{"compound": "alpha-quartz SiO2", "system": "P_Si-Mg_Si complex, charge -1, C1 symmetry, local vibrational mode: the 2nd highest of 2, mainly a stretch of O-P, in a phonon gap", "method": "r2SCAN", "remark": "its lab check passed, but had no case like this", "¹⁶O → ¹⁸O isotope shift of the harmonic frequency for an O atom 1.56 Å from the defect P atom [cm⁻¹]": -28.3}
{"compound": "bare W(110) surface", "system": "reaction Si2Cl6 → Si2Cl3* + Cl* + Cl* + Cl* (in which further bonds part too), 1.13 nm² cell", "method": "optB88-vdW//r2SCAN+rVV10", "remark": "not checked against measurements; other bonds change too", "energy of the adsorbed products relative to the separated reactants, with surface annealing [eV]": -5.40}
{"compound": "CF3COOH adsorbed on bare Si(100), with buckled dimers (p(2×2))", "system": "coverage 0.85 per nm², intact", "method": "r2SCAN+rVV10", "remark": "this method missed its lab check; at best metastable, as a reacted form is lower in r2SCAN+rVV10", "binding energy to the surface (negative if bound) [eV]": -2.04}
{"compound": "zero-bias MIM junction of FE Hf0.5Zr0.5O2(111) (Pca2_1) with Ru(0001) on both sides", "system": "6 cation planes thick, ordered alloy, hcp Ru strained to fit the film, abrupt single-domain model, polarization counted from cubic fluorite, polarized from bottom to top, with one O vacancy just under cation plane 3 from the bottom (by its place in the cubic fluorite), on a site that is threefold in the bulk, one per 45 Å², neutral cell, planes counted from the interface that the polarization points away from", "method": "r2SCAN+rVV10", "remark": "not checked against measurements", "cation ⟨q_Bader⟩ in cation layer 1 [e]": 2.51, "cation ⟨q_Bader⟩ in cation layer 2 [e]": 2.65, "cation ⟨q_Bader⟩ in cation layer 3 [e]": 2.65, "cation ⟨q_Bader⟩ in cation layer 4 [e]": 2.66, "cation ⟨q_Bader⟩ in cation layer 5 [e]": 2.67, "cation ⟨q_Bader⟩ in cation layer 6 [e]": 2.48}
{"compound": "amorphous In-Ga-Zn oxide (In:Ga:Zn = 1:1:2)", "system": "O atom (bonded to 2 In and 2 Zn; 3.16 Å from the defect) at an O vacancy (charge +2; the missing O was bonded to 1 In and 3 Zn; nearest metals Zn at 2.0 Å, Zn at 2.0 Å, Zn at 2.3 Å, In at 2.4 Å and In at 3.3 Å)", "method": "r2SCAN", "remark": "not checked against measurements; a learned potential made the glass; includes a lasting rearrangement of the glass; without the cell's charged background, about 0.2 eV higher per unit of positive charge; with the core hole its sign may differ", "ΔEB(O 1s, initial state) with respect to the pristine-film O average [eV]": 0.00, "initial-state contribution to the O 1s binding energy shift, referenced to the same atom with no defect present [eV]": -0.20}
{"compound": "amorphous multicomponent oxide with In, Ga and Zn cations in a mole ratio of 2:2:1", "system": "O atom (bonded to 1 In and 2 Ga at 1.84 to 2.27 Å), defect-free, quenched sample 6", "method": "LAK on r2SCAN geometries", "remark": "such values missed their lab check; a learned potential made the glass", "C_Q (e²qQ/h) of ¹⁷O [MHz]": 5.01}
{"compound": "gas-phase ligand exchange Mo(CH2CHCH2)Cp(CO)2 + AlCl3 → MoCpCl(CO)2 + Al(CH2CHCH2)Cl2", "method": "transition-state theory with Eckart tunneling on PW6B95-D3(BJ)//ωB97X-D3(BJ)", "remark": "not checked against measurements; in ωB97M-V at 300 °C it's limited by the products' separation, so only an upper bound", "log₁₀[k∞(100 °C)/(cm³ molec⁻¹ s⁻¹)]": -28.5, "log₁₀[k∞(200 °C)/(cm³ molec⁻¹ s⁻¹)]": -24.0, "log₁₀[k∞(300 °C)/(cm³ molec⁻¹ s⁻¹)]": -21.1, "log₁₀[k∞(400 °C)/(cm³ molec⁻¹ s⁻¹)]": -19.0}
{"compound": "PtAl", "space_group": "P213", "system": "stoichiometric crystal", "method": "PBEsol + transition-state theory with r2SCAN vibrations", "remark": "the same calculation in r2SCAN missed its lab check on diffusion in compounds; a lower path may exist", "Ea of the formula-unit net-transport diffusivity (not tracer) at 300 °C [eV]": 3.94, "log10 of the mass-transport (not tracer) diffusion coefficient of whole formula units in cm²/s at 100 °C": -52.8, "log10 of the mass-transport (not tracer) diffusion coefficient of whole formula units in cm²/s at 300 °C": -34.2, "log10 of the mass-transport (not tracer) diffusion coefficient of whole formula units in cm²/s at 400 °C": -29.1}
{"compound": "polar orthorhombic (Pca21) ZrO2 with Ge on 6.25% of the cation sites, with the dopants filling adjacent cation planes in turn, normal to the polar phase's c axis", "system": "stress-free, Zr30Ge2O64 cell, uniform polarization reversal with oxygen crossing the cation planes, through Pbcm", "method": "PBEsol", "remark": "the same calculation in r2SCAN+rVV10 missed its lab check; real films switch at far lower fields", "intrinsic Ec from the steepest slope of the path (forward) [MV/cm]": 15.4, "backward-switching intrinsic Ec, from the steepest gradient of the energy–polarization path [MV/cm]": 15.4}
{"compound": "Al-doped 4H-SiC (P6₃mc, 1.3×10²¹ cm⁻³, 2.78% of Si sites substituted)", "system": "periodic array of neutral dopants, site beside 4 C (hexagonal), at the undoped r2SCAN lattice, site symmetry 3m, no spin-orbit coupling", "method": "r2SCAN", "remark": "the same calculation in HSE06 missed its lab check; another form is close in energy, and other methods may prefer it", "optical effective mass of the undoped host at the same hole concentration in the rigid-band approximation [m_e]": 1.07, "unscreened plasma frequency ħω_p (rigid-band model of the undoped host, same hole density) [eV]": 1.32}
{"compound": "coherently strained Os on Hf(0001)", "method": "PBEsol", "remark": "the same calculation in r2SCAN+rVV10 missed its lab check on wetting", "ΔEf (ML 1) per atom vs. unstrained bulk metal, negative for wetting [eV]": 0.77, "ΔE per atom for adding monolayer 2 from unstrained bulk metal [eV]": 1.83, "ΔE per atom for adding monolayer 3 from unstrained bulk metal [eV]": 0.96, "γ(1 ML/substrate) − γ(bare substrate), with μ_metal = E_bulk [J/m^2]": 1.42, "energy released per atom on forming the first monolayer from free gas-phase atoms (positive if exothermic) [eV]": 8.69, "energy per atom for the first ML to go subsurface, under the outermost substrate layer [eV]": -0.64}
{"compound": "wurtzite GaN", "system": "point defect P_N, neutral, averaged over directions", "method": "PBEsol (partly with r2SCAN force constants) + T-matrix and Boltzmann transport", "remark": "the same calculation in r2SCAN missed its lab check", "critical defect density nc for a 10% loss of lattice thermal conductivity (LTC) at 300 K [cm⁻³]": 1.6e+19, "critical defect density nc for a 50% loss of lattice thermal conductivity (LTC) at 300 K [cm⁻³]": 2.9e+20}
{"compound": "Si-doped anatase TiO2 (3 Si replacing Ti per 8 f.u.)", "system": "one quasi-random cell, stress-free, space group P2, the ideal anatase cell's axes a ≤ b", "method": "PBEsol", "remark": "the same calculation in PBEsol on the r2SCAN+rVV10 structure missed its lab check", "optical relative permittivity parallel to a": 5.47, "clamped-ion permittivity along the b axis": 5.47, "high-frequency dielectric constant along c": 5.48}
{"compound": "monoclinic ZrO2", "space_group": "P21/c", "system": "point defect Hg_Zr, net spin 1 μB at charge -3 and 0 μB at charge -4", "method": "HISS", "remark": "one charge is never the lowest (negative U); it has rearranged away from the named sites; the host also self-traps holes; such values missed their lab check", "full width at half maximum of the emission band at 0 K for hole capture at charge -4 [eV]": 0.46}
{"compound": "the reaction RuCl4(g) → Ru(s) + 2 Cl2(g)", "method": "ωB97M(2) with measured sublimation enthalpies", "remark": "the same calculation in ωB97M-V missed its lab check", "ΔH_298K for the reaction [eV]": 1.38}
{"compound": "V_O + N near the interface of a-HfO2 on a-InGa3Zn2O8", "system": "0.7 Å into the amorphous InGa3Zn2O8 from interface 1", "method": "HSE06", "remark": "one site in one model; not checked against measurements", "N binding energy at fixed charge state q = 0 (free-atom reference, positive = bound) [eV]": 3.47}
{"compound": "low-density a-InGaZnO4 (ρ = 4.75 g/cm³)", "system": "O atom (neighbours Ga at 1.76 Å (which has 4 O), Zn at 1.96 Å (3 O), Zn at 1.97 Å (3 O); 2.61 Å from the defect) at an O vacancy holding two H (charge 0; as two H on metals; the missing O was bonded to 1 In and 3 Zn; nearest metals Zn at 1.9 Å, In at 2.0 Å, Zn at 2.1 Å, Zn at 2.9 Å and Zn at 3.1 Å)", "method": "r2SCAN ΔSCF", "remark": "not checked against measurements; a learned potential made the glass", "XPS chemical shift ΔEb of the O 1s level relative to its mean in the defect-free film [eV]": -0.56}
{"compound": "BaMg2Pb2", "space_group": "P4/nmm", "system": "r2SCAN structure", "method": "PBEsol + Boltzmann transport with a constant mean free path", "remark": "the same calculation in r2SCAN missed its lab check; the mean Hall coefficient's sign depends on the scattering that is assumed; so anisotropic that a polycrystal's value can lie far from the mean", "ordinary low-field Hall coefficient RH for B ∥ a at 295 K (negative for electrons) [×10⁻¹⁰ m³/C]": 11.2, "low-field ordinary RH (295 K, H ∥ c) [×10⁻¹⁰ m³/C]": 3.71, "direction-averaged ordinary low-field Hall coefficient RH at 295 K (negative for electrons) [×10⁻¹⁰ m³/C]": 8.69}
{"compound": "atomic H adsorbed on Ir(211) precovered with 5.5 H per nm²", "system": "1.82 nm² cell", "method": "RPBE//rev-vdW-DF2", "remark": "the same calculation in rev-vdW-DF2 missed its lab check on clean surfaces", "H2(g)-referenced formation energy [eV]": -0.29}
{"compound": "the gas-phase oxidative addition RhCl(PF3)2 + CH4 → RhH(CH3)Cl(PF3)2", "method": "ωB97X-D3(BJ)", "Hirshfeld charge on Rh in the product [e]": 0.24}
{"compound": "Ce:ZrO2 (monoclinic P21/c, 12.5% cation substitution, adjacent cation planes ⊥ polar-phase a axis filled in sequence)", "system": "stress-free, Zr28Ce4O64 cell", "method": "PBEsol", "remark": "not checked against measurements", "calculated Eg (counting any defect levels) [eV]": 2.08}
{"compound": "subsurface O_i beneath Ni/Si-terminated NiSi(111)", "system": "axes b < a < c, the most weakly bound atom of an adsorbed layer of 10.4 O atoms/nm² (8 per cell), with the others left on the surface, most stable site up to 2.15 Å deep", "method": "BEEF-vdW on rescaled rev-vdW-DF2 geometries", "remark": "the same calculation in rev-vdW-DF2 missed its lab check on pure metals; the layer reconstructs the surface, and other reconstructions may be lower; metastable, as a structure with another adatom moved lies lower", "E_rel with respect to O_ads [eV]": 0.58}
{"compound": "thermal ALD of TaSi2 on Si-terminated TaSi2(10-12) from TaBr5, then SiH3CH3", "system": "doses: 10 Pa for 2 s then 100 Pa for 10 s, with 5 s purges", "method": "a mean-field microkinetic model on rev-vdW-DF2 (worse than guessing on published processes)", "remark": "this model missed its lab check; some by-products' volatility is assumed; saturation is unsure, as dense layers rebuild the surface; no growth of TaSi2, with solid C favoured; that may be false, as this functional puts deposition too far uphill", "net Si deposition per ALD cycle at 300 °C [atoms/nm²]": 0.00, "net Ta deposition per ALD cycle at 300 °C [atoms/nm²]": 0.00}
{"compound": "first transition state in the aqueous cleavage of the Si-Si bond of SiF-Si across the dimer of a nine-atom cage cut from Si(100) and capped with H (a cluster model of silicon) by HF", "system": "3 further explicit waters, etchant at 1 mol/L, associative path; at this point: Si-F forms and H transfer", "method": "ωB97M-V/SMD//B3LYP-D4", "Si-Si WBO (bond to leaving group)": 0.93, "IAO net charge q(Si) of the central atom [e]": 0.71, "IAO charge q(Si) of the leaving atom [e]": 0.01, "WBI of the forming Si–F bond": 0.20}